First-principles data

Calculations on ordered PbSi$_{1.25}$Ge$_{0.75}$ (P3m1) with DFT (PBE) yield an enthalpy of mixing ΔH$_{mix}$ from the P$\bar{6}$m2 end members PbGe$_2$ and PbSi$_2$ of 18.32 meV/atom.